First-principles data

compound; symmetry; case; method; result
zirconium molybdenum carbide (Zr3MoC4); C2/m, #12; (010) face, film thickness 8.1 Å; PET-OMAD-S (machine-learned potential); surface energy 3.0 J/m²
pyrochlore-type lanthanum zirconate; -; -; LAK; mean electron mass 1.14 electron masses